{"compound": "indium gallium zinc oxide", "space_group": "P2/m", "system": "complex of a Sn substitutional on Ga and a Li substitutional on Zn (Sn_{Ga}–Li_{Zn}), with its cations ordered, in its lowest form at each charge", "method": "r²SCAN", "remark": "not checked against measurements", "defect relaxation volume for q = 0 [Å3]": 5.3, "slope of the defect formation energy versus biaxial strain in the (001) plane (tensile positive) for charge state 0 [meV/%]": -49, "slope of defect formation energy vs. axial tensile strain, uniaxial stress in the [100] direction, q = 0 [meV/%]": -17}
{"compound": "CH₃N(CH₃)CH₂C(CH₃)O* → CH₃N(CH₃)CH₂C(CH₂)O* + H* on Cu(111)", "method": "harmonic transition-state theory on r²SCAN+rVV10//rev-vdW-DF2", "remark": "the same calculation in rev-vdW-DF2 missed its lab check on barriers", "log10 of the forward rate coefficient in s⁻¹ at 200 °C": 4.8, "log10 of the forward rate coefficient in s⁻¹ at 300 °C": 6.0, "log10 of the forward rate coefficient in s⁻¹ at 400 °C": 6.9, "log10 of the reverse rate constant in s⁻¹ at 300 °C, per site at unit coverages": 5.4, "base-10 logarithm of the reactive sticking coefficient at 300 °C": -2.0}
{"compound": "a-SiO₂ (4.1 OH/nm²)", "system": "reaction O-H* + SiMe3(OMe) → O-SiMe3* + MeOH (SiMe3(OMe) = methoxytrimethylsilane), 1.45 nm² cell", "method": "r²SCAN+rVV10", "remark": "one patch of a glass that a learned potential made; the slab has a lower form", "Bader partial charge on the reacting H atom in the transition-state structure [e]": 0.65, "Bader partial charge on the reacting Si atom in the transition-state structure [e]": 3.02}
{"compound": "a-HfO₂ (6.7 OH/nm²)", "system": "reaction Si(nPr)(OMe)3 → Si(nPr)(OMe)2* + OMe* (with further changes of bonds; Si(nPr)(OMe)3 = trimethoxy(propyl)silane), 1.19 nm² cell, gas at 10 Pa", "method": "transition-state theory on HSE06-D3(BJ)//r²SCAN+rVV10", "remark": "r2SCAN+rVV10 missed its lab check on sticking probabilities; a lower path may exist; one patch of a glass that a learned potential made; with estimated vibrations", "base-10 logarithm of the unimolecular rate constant from the adsorbed state in s⁻¹ at 250 °C": 2.3}
{"compound": "surface reaction Ti(NH₂)Br₂_ads → Ti(NH₂)Br_ads + Br_ads on TiN(100), N/Ti termination", "method": "harmonic transition-state theory on optB88-vdW//rev-vdW-DF2", "remark": "the same calculation in rev-vdW-DF2 missed its lab check on barriers", "log10 of the forward rate coefficient in s⁻¹ at 200 °C": 5.5, "log10 of the forward rate coefficient in s⁻¹ at 300 °C": 6.7, "log10 of the forward rate coefficient in s⁻¹ at 400 °C": 7.6, "log10 of the reverse rate constant in s⁻¹ at 300 °C, per site at unit coverages": 11.4}
{"compound": "CH₃O* → HCHO* + H* on Mo(110)", "method": "rev-vdW-DF2", "remark": "this method missed its lab check", "reaction barrier measured from the adsorbed reactant [eV]": 0.88}
{"compound": "the gas-phase dissociation SiMe2F⁺ → SiMeF⁺ + CH3", "method": "ωB97M-V//ωB97X-D3(BJ)", "remark": "not checked against measurements", "E_diss at 0 K [eV]": 4.41}
{"compound": "O in place of one Si atom in the top plane of the Si-terminated MnP-type RhSi(011) surface", "system": "axes b < a < c, O relaxes off the site", "method": "rev-vdW-DF2", "remark": "this method missed its lab check on pure metals", "O_Si defect formation energy with chemical potentials from gas-phase H₂O minus H₂ for O and the elemental solid for Si [eV]": 2.27, "energy of the impurity at this site relative to the same kind of site 4.2 Å deep (negative means more stable here) [eV]": -1.60}
{"compound": "cubic indium sesquioxide", "system": "vacant In site (Va_{In}), charge +1, spin 1, on the In site with 6 O at a mean 2.19 Å, about C1 symmetry, nucleus: O with 1 O at 1.31 Å and 1 In at 2.47 Å, 3.66 Å from the atom with the most spin, mean of 2 alike", "method": "HSE06", "remark": "a lower, rearranged state exists; the state is in doubt; the sign means little, as η is near 1", "nuclear quadrupole coupling constant of ¹⁷O [MHz]": -14.0, "quadrupolar asymmetry parameter ηQ": 0.97}
{"compound": "β-trisilicon tetranitride", "system": "Ge substitutional on Si (Ge_{Si}), neutral, averaged over directions", "method": "r²SCAN + T-matrix and Boltzmann transport", "remark": "this method missed its lab check; this method makes the pure crystal's conductivity far too high; a defect's relative effect may be much too large", "defect density threshold for 10% suppression of κph at T = 300 K [cm^-3]": 7.4e+18, "defect density threshold for 50% suppression of κph at T = 300 K [cm^-3]": 1.2e+20}
{"compound": "amorphous 5:1:6 indium-gallium-zinc oxide", "system": "O atom (bonded to 2 In and 1 Zn; 2.52 Å from the defect) at an O vacancy (charge 0; the missing O was bonded to 3 In; nearest metals In at 1.3 Å, In at 2.2 Å, In at 3.0 Å, Zn at 3.3 Å and In at 3.3 Å)", "method": "HSE06 on r²SCAN geometries", "remark": "such values missed their lab check; a learned potential made the glass; includes a lasting rearrangement of the glass", "C_Q(¹⁷O) [MHz]": 5.29}
{"compound": "the reaction CHNH* → HCN* + H* on Co/Si-terminated CoSi(100)", "method": "optB88-vdW//rev-vdW-DF2", "remark": "the same calculation in rev-vdW-DF2 missed its lab check", "reaction barrier measured from the adsorbed reactant [eV]": 1.58}
{"compound": "gaseous MnF4", "system": "name: manganese tetrafluoride", "method": "ωB97M-V//ωB97X-D3(BJ)", "multiplicity of the electronic ground state": 4}
{"compound": "ruthenium metal", "space_group": "P6₃/mmc", "system": "substitutional Te dopant (Te_{Ru})", "method": "PBEsol + defect scattering theory", "isotropic average of the dilute-limit defect resistivity per at.% [μΩ cm per at.%]": 8.84}
{"compound": "SiO₂ on 4H-SiC(0001) and (000-1) (model 2)", "system": "C atom (bonded to 3 Si at 1.78 to 1.79 Å; 0.0 Å from the defect's centre; 0.8 Å into the 4H-SiC from the interface at the C face (000-1) of 4H-SiC) at a C dangling bond (backed by three Si) (charge -1; 0.8 Å into the 4H-SiC from the interface at the C face (000-1) of 4H-SiC) in a stack", "method": "HSE06 ΔSCF", "remark": "atoms' shifts narrowly missed their lab check; one small model of the interface", "shift in the carbon 1s core-electron binding energy from its mean inside the pristine 4H-SiC [eV]": -2.23}
{"compound": "anatase-type TiO₂ with Zr occupying 1 of the Ti sites in 8 formula units", "system": "(101) film at +2% biaxial strain, space group P1", "method": "GGA-PBEsol", "remark": "not checked against measurements", "strain energy referenced to the fully relaxed, stress-free cell [meV per formula unit]": 22.7, "mean in-plane stress σ∥ (tension positive) [GPa]": 5.0}
{"compound": "gamma-zirconium monohydride", "space_group": "P4₂/mmc", "system": "r2SCAN structure", "method": "r²SCAN", "areal ballistic conductance for transport normal to the (001) plane [×10¹⁵ S/m²]": 0.718, "areal ballistic conductance for transport normal to the (100) plane [×10¹⁵ S/m²]": 0.401, "areal ballistic conductance for transport normal to the (110) plane [×10¹⁵ S/m²]": 0.403, "areal ballistic conductance for transport normal to the (101) plane [×10¹⁵ S/m²]": 0.543, "areal ballistic conductance for transport normal to the (111) plane [×10¹⁵ S/m²]": 0.499}
{"compound": "gaseous V(NMe2)3", "system": "name: tris(dimethylamido)vanadium", "method": "binary-encounter-Bethe (BEB) theory on Hartree-Fock orbitals with an ωB97M-V threshold", "remark": "not checked against measurements; Hartree-Fock's electronic state may differ from DFT's", "total ionization cross section at an incident electron energy of 8 eV [Å²]": 0.189, "total ionization cross section at an incident electron energy of 10 eV [Å²]": 0.770, "total ionization cross section at an incident electron energy of 12 eV [Å²]": 1.74, "total ionization cross section at an incident electron energy of 15 eV [Å²]": 3.90, "total ionization cross section at an incident electron energy of 20 eV [Å²]": 9.36, "total ionization cross section at an incident electron energy of 30 eV [Å²]": 17.8}
{"compound": "YF₃ in its bulk form", "space_group": "Pnma", "system": "etch reaction YF3(s) + 2 Hhfac(g) → YF(hfac)2(g) + 2 HF(g)", "method": "RPBE//r²SCAN+rVV10", "remark": "only r2SCAN+rVV10 has a lab check's verdict", "overall energy of reaction per atom etched [eV]": 1.72}
{"compound": "reaction Al(CH3CH(CH2)CH3)3(g) + Rh(CH2CHCH2)(CO)2(g) → RhAl(s) + 3 CH3C(CH2)CH3(g) + 1/2 CH3CHCH2(g) + 1/2 CH2CCH2(g) + 2 CO(g) + 3/2 H2(g)", "method": "r²SCAN+rVV10//rev-vdW-DF2", "remark": "this method missed its lab check, putting depositions too far uphill", "electronic reaction energy ΔEr [eV]": 1.74, "Gibbs reaction energy at 200 °C, all gases at 1 bar each [eV]": -2.59, "Gibbs reaction energy at 300 °C, all gases at 1 bar each [eV]": -3.38, "Gibbs reaction energy at 400 °C, all gases at 1 bar each [eV]": -4.16}
{"compound": "zinc-blende GaP", "space_group": "F-43m", "system": "Ti on Ga's site, in its lowest form at each charge", "method": "r²SCAN", "remark": "not checked against measurements", "defect relaxation volume for q = 0 [Å3]": 5.9, "lowest (most negative or least positive) strain derivative of the formation energy among defect orientations, (001) biaxial tension, q = 0 [meV/%]": -49, "max. slope of formation energy vs. (001) biaxial tensile strain across orientational variants of the defect, charge 0 [meV/%]": -13, "lowest slope of formation energy vs. tensile strain among defect orientations, uniaxial stress along [110], charge 0 [meV/%]": -24, "dE_f/dε for uniaxial stress ∥ [110] (ε > 0 in tension, q = 0, max. over orientations) [meV/%]": -6}
{"compound": "Cl-passivated Si(001)-(2×1) with one Ge atom immediately below the reaction site", "system": "reaction SiH4(g) + Cl* → H* + SiH3Cl(g) (exchange with a surface group; the two bonds swap partners) at a surface Si atom, 2.36 nm² cell", "method": "r²SCAN+rVV10", "r(H-Si), bond formed, in the product geometry [angstrom]": 1.49}
{"compound": "diamond cubic elemental silicon", "system": "vanadium in an interstitial position, net spin 3 μB at charge +2 and 4 μB at charge +1", "method": "r²SCAN", "remark": "this level is far from its measurements", "mass-weighted displacement ΔQ between charge states +2 and +1 [amu^½ Å]": 0.40, "ΔR_max between charge states +2 and +1 [angstrom]": 0.02}
{"compound": "a-Al₂O₃ (7.2 OH/nm²)", "system": "C atom (bonded to 2 H, O and C) of intact adsorbed BuOH, coverage 0.90 per nm²", "method": "PBEsol ΔSCF on r²SCAN+rVV10 geometries", "remark": "one small patch, and a learned potential made the glass; the surface is metastable, as it has a lower form", "binding energy Eb of the carbon 1s level with respect to the vacuum level of the surface without adsorbates (calibrated to one measured line) [eV]": 292.30}
{"compound": "(CH₃)₃CNH* → (CH₃)₃CN* + H* on the Si-terminated Mo₅Si₃(110) surface", "method": "r²SCAN+rVV10//rev-vdW-DF2", "remark": "the same calculation in rev-vdW-DF2 missed its lab check", "reaction barrier measured from the adsorbed reactant [eV]": 1.30}
{"compound": "H at the coincidence interface of Cu(111) with O-terminated α-quartz SiO2(0001)", "system": "most stable site, one solute atom per 0.66 nm², matched at 4:1 surface cells, rotated by 0°, SiO2 strained by 2.8% and 2.8%", "method": "r²SCAN", "remark": "an idealized interface, with no sites tried inside the SiO2", "smallest H-O spacing around the H solute [angstrom]": 1.00, "Bader charge on the H solute atom [e]": 0.67, "Voronoi volume of the H solute [Å3]": 11.4}
{"compound": "Si-rich antiphase boundary on (1 1 1) with displacement vector 1/2[1 0 0] in fluorite NiSi2", "method": "PBEsol + Landauer transport", "remark": "the same calculation in r2SCAN missed its lab check on pure metals' clean boundaries", "area-normalized resistance [fΩ m²]": 0.949, "mean probability of electron backscattering at the interface [%]": 36.8, "specific Landauer conductance (per unit area) [×10¹⁵ S/m²]": 0.3881}